First-principles data

Compound	Symmetry	Case	observed	Method	Remark	Result
Be2Re	P6_3/mmc	-	a = 4.36, c = 7.1 Å (C14), density 11.632 g/cm³ (X-ray density)	PBEsol	-	length of lattice vector a 4.345 Å; cell parameter along the c axis 7.091 Å; density 11.70 g cm⁻³; average nearest-neighbour interatomic distance 2.281 Å; minimum interatomic distance 2.145 Å
RbGaPH	P3m1	-	-	LDA	doubtful: it includes the strain energy of another functional's geometry	ΔH_f -0.43 eV/atom
TiPt2	Immm	(010) surface, 5.7 Å thick film	-	r2SCAN	-	average nearest-neighbour interatomic distance 2.667 Å; film thickness (nucleus to nucleus) 3.660 Å; minimum interatomic distance 2.619 Å
Si4CGe3	P3m1	(11-20) surface, 9.2 Å thick film	-	r²SCAN+rVV10	-	ionization potential 5.01 eV
ordered W0.25Mo0.75S1.5Te0.5	P-6m2	neutral native Mo interstitial (Mo_i), 36-atom supercell, referenced to the pure elements	-	MACE-MPA-0 (machine-learned potential)	doubtful: it includes the strain energy of another functional's geometry	defect formation energy 1.94 eV
Cu2BiSbS2F4	Amm2	-	-	PBEsol	-	electron effective mass 0.43 mₑ
YMn2Ga2C	P4/mmm	neutral vacancy on the C sublattice (VC), cell size N_atoms = 24	-	r2SCAN	-	electronic DOS in a window of about ±0.4 eV centered on the Fermi energy 0.460 states/eV per atom; spin polarization around the Fermi energy 16.65 %; total magnetic moment per cell 22.55 μB; largest atomic spin magnetic moment 2.999 μB
SrNiO3	P6_3mc	-	-	PET-OMAD-S+D3(BJ) (machine-learned potential)	-	frequency of the lowest Γ-point optical mode (negative values denote imaginary frequencies) 68.64 cm-1
Mg5Pt2	P-1	-	-	HSE06	-	electronic DOS in a window of about ±0.4 eV centered on the Fermi energy 0.316 states/eV per atom
Al	R-3m	(10-11) surface, 12.2 Å thick film	Al (fcc, Fm-3m): mean surface energy 1.14 J/m²	PBEsol	-	surface energy 0.94 J/m2
CeGa2	P6/mmm	(11-20) surface, 4.2 Å thick film	-	BLYP+SOC	-	electronic DOS in a window of about ±0.2 eV centered on the Fermi energy 2.588 states/eV per atom; largest atomic spin magnetic moment 1.007 μB; largest absolute orbital contribution to an atom's magnetic moment 0.498 μB
Pd4BiP	Cm	-	-	PBEsol	doubtful: the cell and its end members may not have kept one structure	ΔE_mix vs. Cmc21 Pd2P and Cmc21 Pd2Bi 14.51 meV per atom
PtGaGe	F-43m	(110) surface, 8.4 Å thick film	-	HSE06	-	calculated band-gap energy 0.00 eV
BaLa3	P4/mmm	-	-	vdW-DF-cx	-	electronic DOS in a window of about ±0.2 eV centered on the Fermi energy 1.468 states/eV per atom; average Fermi velocity 2.948 10⁵ m/s
ZrPd2O6	P-31m	(11-20) surface, 5.1 Å thick film	-	AM05	-	electron affinity 6.02 eV
Pb2Cd2SnSe5	R-3m	(11-20) surface, 4.2 Å thick film	-	HSE06	-	calculated E_g^dir 2.134 eV
La2IrPt3Ga4	P-4m2	neutral H interstitial defect (H_i), 30-atom supercell, referenced to the pure elements	-	r2SCAN	-	defect formation energy 0.06 eV
ordered Ba2AuAs0.5P0.5	P2/m	-	-	r²SCAN+D3(BJ)-ATM	-	calculated largest gap near E_F 0.773 eV; calculated electronic gap between occupied and empty levels 0.773 eV
CrPt5	Cm	-	-	MS-PBEl	-	magnetization M 0.46 μB/atom
Hg4Po3Te	Pm-3m	-	-	r2SCAN	-	bulk modulus K 50 GPa
Mg2Ga2S5	P-3m1	-	-	LDA	-	electron effective mass 0.20 mₑ
ordered Ga0.8Al0.2P0.4Sb0.6	Cm	substitutional N impurity at the P site (NP) (next to 1 Al and 3 Ga), 1 out of 6	-	HSE06	-	calculated electronic gap between occupied and empty levels 0.125 eV
Hf2TiSiO8	I-4m2	substitutional Bi impurity at the Ti site (BiTi), 1 out of 4	-	PET-OMat-S (machine-learned potential)	-	substitution energy 7.78 eV
Sr3CaIrO6	R-3c	substitutional Cl impurity at the O site (ClO), 1 out of 24	-	mBEEF	doubtful: it includes the strain energy of another functional's geometry	substitution energy 1.79 eV